amorphous InGaZnO_x (In/Ga/Zn molar ratio 1/3/2), O atom (of those within 4 Å) whose 1s level changes most at an O vacancy (charge 0) by DFT (r2SCAN) (remark: such values missed their lab check; a learned potential made the glass; some sites include a lasting rearrangement of the glass) -> mean absolute ¹⁷O NQCC (C_Q) of 32 oxygen sites 4.22 MHz, smallest magnitude of C_Q = e²qQ/h for ¹⁷O among 32 sites 1.58 MHz, greatest magnitude of C_Q = e²qQ/h for ¹⁷O among 32 sites 6.15 MHz, 1σ spread in the magnitude of C_Q(¹⁷O) across 32 sites 1.30 MHz, ¹⁷O C_Q magnitude (mean of the 10 sites with 2 Ga and 1 Zn neighbors) 4.94 MHz, ¹⁷O C_Q magnitude (mean of the 5 sites with 1 Ga and 3 Zn neighbors) 3.35 MHz